formula  case  functional  remark  result
amorphous SiO2 with 4.1 OH per nm²  etch step (*O)3SiF + HF(g) → (*O)2SiF2 + *OH (HF breaking the Si-O back bond), at a site where one Si atom starts bonded to F at 1.58, O at 1.60, O at 1.61, O at 1.63 Å, 1.45 nm² cell  transition-state theory on RPBE//r2SCAN+rVV10  r2SCAN+rVV10 missed its lab check on barriers; one patch of a glass that a learned potential made; one site of one small amorphous model; the reference surface relaxed to a lower form; the surface is metastable, as it has a lower form  log10 k (k in s⁻¹) at 25 °C, starting from the adsorbed state -8.5
Ge(111):H (1 H per top Ge)  etch step (*Ge)GeF3 + HF(g) + H2O(g) → *GeH + GeF4(g) + H2O(g) (HF breaking the last Ge-Ge back bond, with H2O as the proton's relay; once the site has reacted with 2 HF), A_cell = 1.25 nm²  transition-state theory on r2SCAN+rVV10  this method missed its lab check on barriers; a barrierless path may exist; a lower path may exist; other bonds change too; the products lie above the transition state  log₁₀ of the surface reaction rate constant k (s⁻¹) from the adsorbed state at 25 °C -18.9; log₁₀ of the surface reaction rate constant k (s⁻¹) from the adsorbed state at 250 °C -5.9; log₁₀ of the surface reaction rate constant k (s⁻¹) from the adsorbed state at 600 °C 1.2
β-Si₃N₄(0001) terminated with 6.0 NH₂/nm² and 6.0 NH/nm²  etch step (*N)2(*NH)Si(NH2) + HF(g) + H2O(g) → (*N)(*NH)SiF(NH2) + *NH + H2O(g) (HF breaking the Si-N back bond (to *N), with H2O as the proton's relay), 1.50 nm² slab cell  transition-state theory on rev-vdW-DF2//r2SCAN+rVV10  r2SCAN+rVV10 missed its lab check on barriers  log10 k (k in s⁻¹) at 25 °C, starting from the adsorbed state -27.2; log10 k (k in s⁻¹) at 250 °C, starting from the adsorbed state -10.1; log10 k (k in s⁻¹) at 600 °C, starting from the adsorbed state -0.9
otherwise clean Si(001)-2×1 with in-plane strain ε∥ = −1.5%  reaction SiH2Cl* → SiHCl* + H* (decomposition of an adsorbed fragment; the group's H moves to a surface Si atom that is three or more bonds from its site, and its Si atom bonds to a surface Si atom that is two bonds from its site) at the two atoms of one dimer (Si-SiH2Cl and Si-Cl), in-plane supercell area 2.29 nm²  transition-state theory on rev-vdW-DF2//r2SCAN+rVV10  r2SCAN+rVV10 missed its lab check on barriers; a bare dimer is flat rather than buckled in some state; a spin crossing wasn't calculated; the reference surface relaxed to a lower form  log10(k/s⁻¹) at 400 °C 5.2; log10(k/s⁻¹) at 600 °C 6.9; log10(k/s⁻¹) at 800 °C 8.0; log10(k/s⁻¹) at 1000 °C 8.8
otherwise clean Si(111)2×2 with adatoms  reaction F* + H* → HF(g) (recombinative desorption) at an adatom and the nearest rest atom (Si-F and Ge-H), in-plane supercell area 1.54 nm²  transition-state theory on rev-vdW-DF2//r2SCAN+rVV10  r2SCAN+rVV10 missed its lab check on barriers  log10(k/s⁻¹) at 400 °C -2.6; log10(k/s⁻¹) at 600 °C 1.1; log10(k/s⁻¹) at 800 °C 3.4; log10(k/s⁻¹) at 1000 °C 5.0